- Eu2AuGe3 (Fmmm), (010) surface, ending in AuGe3 over 2 Eu: r²SCAN work function Φ 4.86 eV